Calculated properties

We ran r2SCAN+SOC on Sn$_{2}$Cs$_{3}$I$_{2}$Cl$_{5}$ (#139) and found that its r2SCAN gap with the coupling is 1.25 eV.
When ZnRhDy (#62) is calculated with r2SCAN, the nearest neighbours (Rh–Zn) is 2.61 Å and the nearest neighbours (Dy–Rh) is 2.88 Å.
When BaSrBiF2 (I4mm) is calculated with r2SCAN+rVV10, the wavelength (dip in reflectance) is 480 nm and the reflectance (dip in reflectance) is 7 %.
We ran r2SCAN on CaBa$_{2}$O$_{2}$Cl$_{2}$ (#139) and found that its mean Bader charge (Ba) is 1.55 e, its mean Bader charge (Ca) is 1.51 e, its mean Bader charge (O) is -1.48 e and its mean Bader charge (Cl) is -0.83 e.
When Na$_{2}$Co(SeO$_{4}$)$_{2}$·2H$_{2}$O (#2) is calculated with r2SCAN+U, the electrons per atom (filled shells, Co 3d) is 7.2, the band centre from the valence band top (filled shells, Co 3d) is -2.07 eV, the electrons per atom (filled shells, H 1s) is 0.4, the band centre from the valence band top (filled shells, H 1s) is -7.64 eV, the electrons per atom (filled shells, Se 4p) is 1.4 and the band centre from the valence band top (filled shells, Se 4p) is -5.90 eV.
When Li4AgNp3Se8 (R-3m) is calculated with r2SCAN, the site moments (Ag) is -0.07 μB.
We ran r2SCAN on GaZn$_{3}$Pd$_{4}$La$_{2}$ (#115) and found that its absorption of a small sphere in water (400 to 700 nm) is 25 μm²/μm³ and its absorption of a small sphere in water (700 to 1350 nm) is 5.0 μm²/μm³.
We ran r2SCAN on ordered HfAs$_{0.25}$P$_{0.75}$ (#166) and found that its elastic constant (C11) is 246 GPa, its elastic constant (C12) is 79.6 GPa, its elastic constant (C13) is 109 GPa, its elastic constant (C33) is 221 GPa, its elastic constant (C44) is 119 GPa and its elastic constant (C14) is -46.2 GPa.
We ran r2SCAN+U shifted to the HSE06 gap on Ni$_{2}$SrF$_{8}$ (#5) and found that its refractive index at 589 nm (along b) is 1.68, its refractive index at 589 nm (at 12° from c) is 1.76 and its refractive index at 589 nm (at 30° from a) is 1.84.
When C$_{12}$H$_{12}$NaO$_{12}$Yb (#20) is calculated with HSE06, the calculated least direct gap is 3.56 eV.
We ran r2SCAN+U on Nb$_{2}$Cr$_{3}$Mn$_{3}$O$_{16}$ (#1) and found that its elastic constant (C44) is 55.7 GPa, its elastic constant (C55) is 55.3 GPa, its elastic constant (C66) is 84.2 GPa, its elastic constant (C14) is 1.1 GPa, its elastic constant (C15) is -1.1 GPa and its elastic constant (C16) is 3.5 GPa.
We ran r2SCAN+rVV10 on Te (#148) and found that its energy above hull is 27 meV/atom, its cohesive energy is 2.48 eV/atom, its density is 6.12 g/cm³ and its formation energy with spin-orbit coupling is 0.026 eV/atom. As measured, Te (P3121) has a cohesive energy of 47.6 kcal/mol and a density of 6.1 g/cm³. As measured, Te (amorphous) has a formation enthalpy of 0.117 eV/atom (298 K).
We ran r2SCAN+U on Cs2NaPuF6 (Fm-3m) and found that its net magnetic moment is 0.50 μB per atom.
We ran r2SCAN on Zn$_{8}$Fe$_{4}$Y (#139) and found that its net magnetic moment is 0.00 μB per atom.
We ran HSE06 on Pr$_{2}$AuP$_{2}$O (No. 12) (remark: 4f levels left out) and found that its calculated band gap is 0.00 eV.
We ran r2SCAN on Co$_{3}$LaGe$_{2}$ (#194) and found that its unscreened plasma energy of free electrons is 2.94 eV, its least unscreened plasma energy over polarisations is 1.96 eV, its lowest plasmon is 15.11 eV, its plasmonic quality −ε1/ε2 at 633 nm is 0.13, its sunlight absorbed by an opaque piece is 44 % and its daylight through a 10 nm film is 32 %.